| Crystal | Space group | Case | Functional | Remark | Result |
|---|---|---|---|---|---|
| a shorted capacitor of tetragonal (P4mm) PbTiO3 (001) between SrO-ended SrRuO3(001) electrodes | - | 17 cation planes thick, ending in TiO2, at -2% biaxial strain, cubic perovskite SrRuO3 strained to fit the film, abrupt single-domain model | r²SCAN+rVV10 | not checked against measurements | minimum principal strain of the electrode matched to the film (tensile positive) -3.0 %; major principal strain imposed on the electrode to fit the film (positive in tension) -3.0 % |
| polar orthorhombic (Pca21) Hf<sub>0.5</sub>Zr<sub>0.5</sub>O<sub>2</sub> with Ti on 6.25% of the cation sites | - | (001) film, -3% biaxial strain, Hf<sub>15</sub>Zr<sub>15</sub>Ti<sub>2</sub>O<sub>64</sub> SQS cell, homogeneous polarization switching with polar and spacer layers interchanged | r²SCAN+rVV10 | this method missed its lab check; real films switch at far lower fields | intrinsic E<sub>c</sub> from the steepest slope of the path (forward) 16.9 MV/cm; backward-switching intrinsic E<sub>c</sub>, from the steepest gradient of the energy–polarization path 17.2 MV/cm |
| Hf(N(CH3)2)3Cp(NH) adsorbed on Hf/N-terminated HfN(100) | - | - | RPBE//rev-vdW-DF2 | the same calculation in rev-vdW-DF2 missed its lab check | formation energy w.r.t. Hf(s) + CH<sub>4</sub>(g) + NH<sub>3</sub>(g) + H<sub>2</sub>(g) 10.44 eV |
| gaseous TeMe(vinyl) | - | name: methyl(vinyl)tellurium | ωB97M-V//ωB97X-D3(BJ) | the ion is at best metastable | Te(5p) character of the attached electron's orbital after anion fragmentation 87 %; C(2p) character of the attached electron's orbital after anion fragmentation 12 %; RMS orbital radius r<sub>rms</sub> of the additional electron in the fragmented negative ion 1.9 Å |
| amorphous In-Ga-Zn-O (In:Ga:Zn = 1:1:2) | - | In atom (bonded to 6 O at 2.14 to 2.36 Å), quenched, defect-free, sample ID 3 | HSE06 on r²SCAN geometries | such values missed their lab check, which had only other elements; a learned potential made the glass | C_Q(¹¹⁵In) -199 MHz |
| NH<sub>3</sub>* on Pt(111) | - | slab cell with a surface area of 1.29 nm² | optB88-vdW//rev-vdW-DF2 | at best metastable in rev-vdW-DF2 | coverage-averaged adsorption energy at 6.2/nm², per adsorbate, negative when stable -0.54 eV |
| gas-phase reaction V(NtBu)(OtBu)3 → V(NtBu)(OH)(OtBu)2 + Me2C=CH2 | - | - | transition-state theory on r²SCAN-D4//PBE0-D3(BJ) | not checked against measurements | log10[k∞(200 °C)/s⁻¹] -7.7; log10[k∞(300 °C)/s⁻¹] -3.8; log10[k∞(400 °C)/s⁻¹] -1.1 |
| ruthenium at the Σ9 (221)[1-10] symmetric tilt grain boundary in bcc molybdenum | - | 1 solute atom per 0.89 nm² | r²SCAN | only its sign was checked against measurements | change in ideal work of separation per segregant atom, Rice-Wang thermodynamic model, segregant at its most favourable site on either fracture surface (negative if embrittling) 0.57 eV; change in ideal work of separation per area, solute in its most stable free-surface site on either side 0.10 J/m² |
| hydroxylated m-HfO<sub>2</sub>(-111), OH_t = 2.3 nm⁻² and OH_br = 2.3 nm⁻² (t = terminal, br = bridging) | - | reaction O-H* + Si(nPr)(OMe)3 → O-Si(nPr)(OMe)2* + MeOH (first ligand exchange), in-plane supercell area 1.31 nm² | rev-vdW-DF2//r²SCAN+rVV10 | not checked against measurements | energy of adsorption before reaction, with negative values for bound states -1.75 eV; reaction energy from separated reactants to separated products -1.28 eV; reaction energy for the lowest-energy site found, between separated reactants and separated products -1.62 eV; pre-desorption reaction energy, from separated reactants to adsorbed products -2.33 eV; E<sub>des</sub> (product) 1.04 eV |
| O-site N dopant in amorphous InGaZnO (In/Ga/Zn = 2/1/1) | - | oxygen position formerly bound to gallium (1.87 Å) and indium (2.10, 2.25 Å), electron chemical potential at the CBM, atomic references ½N<sub>2</sub> and ½O<sub>2</sub> | DD-PBE0 | a learned potential made the glass; not checked against measurements, and a related check on crystals missed; a single hole may be bound too weakly; one site in one model | E<sub>f</sub> (q = 0) 4.50 eV |
| otherwise H-covered Si(001)-2×1 | - | reaction Si3H8(g) → Si3H7* + H* (dissociative adsorption) at the two atoms of one dimer (bare Si and bare Si), 2.36 nm² cell | transition-state theory on r²SCAN+rVV10 | this method missed its lab check on barriers | common logarithm of the reaction rate in s⁻¹ per open site under 1 Torr of reactant gas at 400 °C 3.4; common logarithm of the reaction rate in s⁻¹ per open site under 1 Torr of reactant gas at 600 °C 2.6; common logarithm of the reaction rate in s⁻¹ per open site under 1 Torr of reactant gas at 800 °C 2.2; common logarithm of the reaction rate in s⁻¹ per open site under 1 Torr of reactant gas at 1000 °C 1.9; log10 surface reaction rate constant (s⁻¹, from the adsorbed state, 400 °C) 11.6; log10 surface reaction rate constant (s⁻¹, from the adsorbed state, 600 °C) 11.7 |
| dicobalt hexacarbonyl tert-butylacetylene adsorbed on TiN(111), with a full layer of NH in the places of the next N | - | coverage 0.68 per nm², intact | rev-vdW-DF2 | not checked against measurements; an idealized termination | electronic adsorption energy ΔE<sub>ads</sub>, exothermic negative -1.03 eV |
| gaseous SeOBr2⁻ | - | doublet, anion of: dibromooxoselenium | ωB97X-D3(BJ) | - | ZPE correction 0.104 eV |
| anatase TiO2 with 1 Al for Ti and 1 V for Ti in 16 formula units | - | lowest arrangement found, stress-free, space group P1, the ideal anatase cell's axes a ≤ b | PBEsol on r²SCAN+rVV10 geometries | this method missed its lab check | electronic contribution to the permittivity along a 6.76; relative permittivity at optical frequencies for E ∥ b 6.67; cc component of the high-frequency dielectric tensor ε<sub>∞</sub> 6.27 |
| TiAl<sub>3</sub> | I4/mmm | Ti-site vacancy (V<sub>Ti</sub>), TiAl3 prototype, Pearson symbol tI8 | PBEsol + transition-state theory with r²SCAN vibrations | the same calculation in r2SCAN missed its lab check on diffusion in compounds | log10 of the defect diffusivity in the basal plane in cm²/s at 300 °C -24.7 |
| Si(OH)<sub>3</sub>-NH<sub>2</sub> + H2O reaction in aqueous solution (Si–N cleavage, silicon nitride cluster model) | - | extra explicit H2O: 4, medium: pure water, path: associative, not the lowest found | LC-ωPBE-D3(BJ)/SMD//B3LYP-D4 | this method missed its lab check; ωB97M-V's Si-N barriers are far below those from measured etch rates | Δ‡G at 25 °C (greatest increase from the reactants or any preceding local minimum) 57.6 kJ mol⁻¹ |
| PSG with a 1:8 P:Si atomic ratio (modeled as Si<sub>32</sub>P<sub>4</sub>O<sub>74</sub>) | - | reaction P-O + HF → P-F + H-O of one molecule with one P-O bond, single 1.58 Å bond picked for low TS energy, attacked P 4-fold coordinated by O, leaving O 2-fold coordinated by P, bond angle at that O 132° | transition-state theory on r²SCAN+rVV10 | not checked against measurements; the glass is a bond-switching model; other bonds change too; may be several orders of magnitude too high; the highest of 3 saddles; the H passes by way of another atom; rough, as the saddle's unstable mode wasn't resolved; a higher saddle may lie on the way; no tunnelling or back reaction | decadic logarithm of the rate in s⁻¹, normalised per bond, with the dissolved molecules in equilibrium with 1 bar of gas at 25 °C -1.0 |
| CH<sub>3</sub>CH(ads) → CH<sub>2</sub>CH(ads) + H(ads) on the Ir(211) surface | - | - | optB88-vdW//rev-vdW-DF2 | not checked against measurements | energy change of the surface reaction, each species adsorbed on its own -0.49 eV |
| non-crystalline Si<sub>3</sub>N<sub>4</sub> | - | reaction Si-N + H2 → Si-H + H-N of one molecule with one Si-N bond, bond selected as typical, Si–N distance 1.75 Å, first shell of 4 N for the attacked Si and 3 Si for the leaving N, Si–N–Si angles involving the bond 113°, 123° | transition-state theory on r²SCAN+rVV10 | not checked against measurements; a learned potential made the glass; the attacked bond doesn't fully break; no tunnelling or back reaction | log10(A/s⁻¹) at 25 °C (ZPE term included in A) 13.5; common logarithm of the rate constant in s⁻¹ at T = 400 °C, given a molecule neighboring the bond 2.1; decadic logarithm of the rate in s⁻¹, normalised per bond, with the dissolved molecules in equilibrium with 1 bar of gas at 400 °C -12.4; log10(A/s⁻¹) at 400 °C (ZPE term included in A) 13.1; common logarithm of the rate constant in s⁻¹ at T = 900 °C, given a molecule neighboring the bond 6.5; decadic logarithm of the rate in s⁻¹, normalised per bond, with the dissolved molecules in equilibrium with 1 bar of gas at 900 °C -4.4 |
| Cl-covered Al(111) at a coverage of 4.8 Cl atoms/nm², starting from the clean surface | - | removal of one surface atom as AlCl(g), 0.83 nm² slab cell | RPBE//r²SCAN+rVV10 | not checked against measurements; a rebuilt layer, which a real surface needn't reach; an upper bound | minimum removal energy over the sites sampled, any ligands coming from the surface 1.99 eV |
| F on O's site in amorphous Ga-Zn oxide (Ga:Zn = 1:2) | - | at an O site originally bonded to Ga at 1.89 Å, Zn at 1.96 Å, Zn at 2.01 Å, Zn at 2.02 Å, Fermi level at the conduction band minimum, against ½F2 and ½O2 | HSE | a learned potential made the glass; not checked against measurements; one site in one model; the ion has left its site, so it's more like an interstitial near a neutral vacancy | E<sub>f</sub> (q = -1) 0.28 eV |
| +2 charge state of the peroxide created when holes self-trap in amorphous 4:1:1 In-Ga-Zn oxide | - | localized within a few Å of an O site at the valence band maximum, originally coordinated by three In at 2.05, 2.11 and 2.15 Å | HISS | a learned potential made the glass; not checked against measurements, and a related check on crystals missed; one site in one model | charge-state transition level (2+/0) under the CBM 1.81 eV; charge-state transition level (2+/0) referenced to the VBM 1.40 eV |
| regular O site near the interface between amorphous InGaZnO<sub>4</sub> and amorphous Al<sub>2</sub>O<sub>3</sub> on top of it | - | 2.0 Å into the amorphous Al2O3 from interface 1, total charge +1, reaction: O-H → H on another O, sought towards the channel's middle | r²SCAN + harmonic transition-state theory | one path at one site in one model; only H's modes are counted; no tunnelling; not checked against measurements | KIE (k<sub>H</sub>/k<sub>D</sub>) of the reverse reaction at 125 °C 3.7; KIE (k<sub>H</sub>/k<sub>D</sub>) of the reverse reaction at 400 °C 2.3 |
| a-InGaZnO<sub>4</sub> obtained at a quenching rate of 270 K ps⁻¹ | - | In atom (bonded to 5 O; 2.65 Å from the defect) at interstitial H (charge +1; as a hydroxyl; nearest metals In at 2.4 Å, In at 2.6 Å, Zn at 2.8 Å, Zn at 2.8 Å and Ga at 2.8 Å) | HSE06 on r²SCAN geometries | such values missed their lab check, which had only other elements; a learned potential made the glass; the sign means little, as η is near 1 | C_Q(¹¹⁵In) -270 MHz |